Compound & Method & Remark & Energy change of the surface reaction, each species adsorbed on its own [eV] \\
\hline
the reaction CH3CC* → CH2CC* + H* on Ru(10-15) & rev-vdW-DF2 & not checked against measurements & -0.23 \\
step in which adsorbed CH$_{3}$C and adsorbed O react to give adsorbed CH$_{2}$C and adsorbed OH on Mo(111) & r2SCAN+rVV10//rev-vdW-DF2 & not checked against measurements & 0.30 \\